Computed values

Crystal & Symmetry & Case & Theory & Remark & Bond distance r_Ru–Si (bond with the largest elongation, ε$_{tensile}$ = 10%) [angstrom] & Bond distance r_Ru–Si (bond with the largest elongation, ε$_{tensile}$ = 11.2%) [angstrom] & Bond distance r_Ru–Si (bond with the largest elongation, ε$_{tensile}$ = 12.5%) [angstrom] & Bond distance r_Ru–Si (bond with the largest elongation, ε$_{tensile}$ = 15%) [angstrom] \\
\hline
Ru & #194 & ordered alloy with Si substituting for 1 of 16 Ru atoms, neutral Ru15Si cell of symmetry P-6m2, in tension along [0001], other stresses relaxed & r²SCAN & run without spin, though a magnetic state lies lower at the highest stress & 2.876 & 2.917 & 2.970 & 3.058 \\